We ran DFT-r2SCAN on GeN5TaY2 [Cmc21] and found that its ⟨V_Bader⟩(Y) is 12.3 Å^3, its ⟨V_Bader⟩(Ge) is 8.4 Å^3, its ⟨V_Bader⟩(Ta) is 9.9 Å^3 and its ⟨V_Bader⟩(N) is 13.1 Å^3.